Calculated properties

Task: estimate the PET-MAD-S 1.6 (machine-learned potential) result for rhombohedral Cd7S6Te (R-3m).
Answer: G_Hill 31.19 GPa, polycrystalline Young's modulus (Hill) 82.27 GPa, stiffness matrix element C11 114.9 GPa, stiffness matrix element C12 57.82 GPa, stiffness matrix element C13 53.84 GPa and stiffness matrix element C33 120.6 GPa

Task: estimate the SevenNet-l3i5 (machine-learned potential) result for tetragonal KGdRu2O6 (P4/mmm).
Answer: G_Hill 59.22 GPa, polycrystalline Young's modulus (Hill) 159.9 GPa, stiffness matrix element C11 287.4 GPa, stiffness matrix element C12 103.0 GPa, stiffness matrix element C13 138.6 GPa and stiffness matrix element C33 260.0 GPa

Task: estimate the PET-OMat-S (machine-learned potential) result for MoNi3 (P63/mmc).
Answer: G_Hill 85.57 GPa, polycrystalline Young's modulus (Hill) 227.8 GPa, energy per atom referenced to the Pmmn structure 82.15 meV/atom, Poisson's ratio from the Hill-averaged bulk and shear moduli 0.331, isotropic aggregate VP 5.958 km s⁻¹ and isotropic aggregate VS 2.994 km s⁻¹

Q: What does MACE-MPA-0 (machine-learned potential) give for monoclinic HgPb2SnTe4 (P2/m)?
A: The G_Hill is 11.34 GPa, the polycrystalline Young's modulus (Hill) is 30.91 GPa, the Poisson's ratio from the Hill-averaged bulk and shear moduli is 0.363, the isotropic aggregate VP is 2.598 km s⁻¹, the isotropic aggregate VS is 1.204 km s⁻¹ and the Debye characteristic temperature from elastic data is 125.9 K.

Task: estimate the PET-OMat-S+D3(BJ) (machine-learned potential) result for monoclinic HgCd2SSe2 (Cm).
Answer: G_Hill 14.21 GPa, polycrystalline Young's modulus (Hill) 39.05 GPa, Poisson's ratio from the Hill-averaged bulk and shear moduli 0.374, isotropic aggregate VP 3.392 km s⁻¹, isotropic aggregate VS 1.521 km s⁻¹ and Debye characteristic temperature from elastic data 168.8 K

Q: What does r2SCAN meta-GGA give for hexagonal Rb2NbVS4 (P-6m2)?
A: The G_Hill is 47.78 GPa, the polycrystalline Young's modulus (Hill) is 117.7 GPa, the stiffness matrix element C11 is 134.5 GPa, the stiffness matrix element C12 is 48.45 GPa, the stiffness matrix element C13 is 28.46 GPa and the stiffness matrix element C33 is 178.8 GPa.

Q: What does EAM (force field) give for Co2Ag3Cu3 (Amm2)?
A: The G_Hill is 39.73 GPa, the polycrystalline Young's modulus (Hill) is 107.9 GPa, the Poisson's ratio from the Hill-averaged bulk and shear moduli is 0.357, the isotropic aggregate VP is 4.364 km s⁻¹, the isotropic aggregate VS is 2.055 km s⁻¹ and the Debye characteristic temperature from elastic data is 286.1 K.

Q: What does PET-OMat-S (machine-learned potential) give for rhombohedral Co2AgSn4 (R-3m)?
A: The G_Hill is 32.58 GPa, the polycrystalline Young's modulus (Hill) is 86.13 GPa, the stiffness matrix element C11 is 122.4 GPa, the stiffness matrix element C12 is 62.53 GPa, the stiffness matrix element C13 is 54.22 GPa and the stiffness matrix element C33 is 138.2 GPa.

Q: What does PET-OMat-S (machine-learned potential) give for monoclinic FePd4Mn4 (C2/m) (remark: not the ground state)?
A: The G_Hill is 43.39 GPa, the polycrystalline Young's modulus (Hill) is 115.6 GPa, the Poisson's ratio from the Hill-averaged bulk and shear moduli is 0.332, the isotropic aggregate VP is 4.434 km s⁻¹, the isotropic aggregate VS is 2.223 km s⁻¹ and the Debye characteristic temperature from elastic data is 302.8 K.

Task: estimate the MACE-MPA-0 (machine-learned potential) result for K5PtCuO2 (P4/mmm).
Answer: G_Hill 11.09 GPa, polycrystalline Young's modulus (Hill) 27.87 GPa, stiffness matrix element C11 33.99 GPa, stiffness matrix element C12 6.23 GPa, stiffness matrix element C13 9.33 GPa and stiffness matrix element C33 61.03 GPa

Task: estimate the SevenNet-0 (machine-learned potential) result for monoclinic ordered Hf0.5Zr0.5WCN (C2/m).
Answer: G_Hill 50.40 GPa, polycrystalline Young's modulus (Hill) 142.6 GPa, Poisson's ratio from the Hill-averaged bulk and shear moduli 0.414, isotropic aggregate VP 5.277 km s⁻¹, isotropic aggregate VS 2.017 km s⁻¹ and Debye characteristic temperature from elastic data 301.3 K

Q: What does PET-MAD-S 1.6 (machine-learned potential) give for TaNbC2 (Pm)?
A: The G_Hill is 127.2 GPa, the polycrystalline Young's modulus (Hill) is 323.4 GPa, the frequency of the highest optical mode at Γ in the computed cell is 597.5 1/cm, the energy per atom referenced to the P2/m atomic arrangement is 1.896 meV/atom, the Poisson's ratio from the Hill-averaged bulk and shear moduli is 0.271 and the isotropic aggregate VP is 6.064 km s⁻¹.